Simulation summary

| Formula | Symmetry | Case | Method | Remark | Defect formation enthalpy ΔHf [eV] |
|---|---|---|---|---|---|
| In3 S1 Se2 | No. 156 | neutral missing In atom (v_In) (site 1 of 6), 36-site supercell, all Δμ = 0 relative to the elemental phases | LDA | doubtful: it includes the strain energy of another functional's geometry | 2.92 |
| MnAuCu6 | P-6m2 | neutral Mn-on-Cu antisite (site 1 of 2), 24-atom cell, from the pure elements | r2SCAN | not the ground state | 0.06 |
| VCuZn6 | P4/mmm | neutral V-on-Zn antisite (next to 2 Cu, 2 V and 8 Zn), 32-atom cell, from the pure elements | BEEF-vdW | doubtful: it includes the strain energy of another functional's geometry | 0.29 |
| S5 Te2 Zn7 | No. 8 | neutral missing Zn atom (v_Zn) (site 3 of 7), 28-site supercell, all Δμ = 0 relative to the elemental phases | PBEsol | doubtful: it relaxed to a cell whose proportions differ from the given one's by over 8% | 2.75 |
| Ca2 P3 Pt7 Zn1 | No. 119 | neutral missing P atom (v_P) (4-fold site), 26-site supercell, all Δμ = 0 relative to the elemental phases | r2SCAN | - | 3.01 |
| La3Si2N3O4 | I-4m2 | neutral Cu interstitial, 60-atom cell, from the pure elements | SevenNet-l3i5 (machine-learned potential) | - | 4.53 |
| CoAu2Cu3Sn6 | P3m1 | neutral Au vacancy (next to 1 Co, 1 Cu and 6 Sn), 36-atom cell, from the pure elements | PBEsol | - | 1.19 |
| RuIr3 | P4/mmm | neutral Ru vacancy, 32-atom cell, Ir-rich | PBEsol | - | 2.51 |
| trigonal gadolinium(III) hydride | - | neutral interstitial Li (Li_i), supercell size: 24 atoms, chemical potential limit: Gd-rich | r2SCAN | doubtful: it includes the strain energy of another functional's geometry | 0.68 |
| Fe3Co4Pt | I4/mmm | neutral Co vacancy, 32-atom cell, from the pure elements | HSE06 | doubtful: it includes the strain energy of another functional's geometry | 1.78 |
| Hf4InN3 | P63/mmc | neutral In-on-Hf antisite (6-fold site), 48-atom cell, from the pure elements | PET-MAD-S 1.6 (machine-learned potential) | - | 4.88 |
| ordered Sn3AsSe1.5S0.5 | No. 2 | neutral missing As atom (v_As), 36-site supercell, all Δμ = 0 relative to the elemental phases | PET-OMAD-S (machine-learned potential) | - | 0.75 |
| ordered MoS0.5Se1.25Te0.25 | No. 156 | neutral antisite Mo on the Se sublattice (Mo_Se) (site 3 of 5), 36-site supercell, all Δμ = 0 relative to the elemental phases | rev-vdW-DF2 | - | 4.48 |
| As3 Bi1 | No. 166 | neutral missing As atom (v_As), supercell size: 32 atoms, chemical potential limit: As-rich | SevenNet-l3i5 (machine-learned potential) | - | 0.68 |
| C4 Hf6 N3 Nb1 | No. 8 | neutral missing C atom (v_C) (site 3 of 4), 42-site supercell, all Δμ = 0 relative to the elemental phases | PET-MAD-S 1.6 (machine-learned potential) | - | 1.73 |
| CaCo4P2 | P42/mnm | neutral Co vacancy, 28-atom cell, from the pure elements | PBEsol | - | 1.69 |